formula; space group; case; functional; electron effective mass [electron masses]
ZnSiO3; Cm; +2% uniaxial strain along [001]; PBEsol; 0.31
Mg2SnSiN4; C2; +3.6% biaxial strain in the (001) plane; r2SCAN; 0.26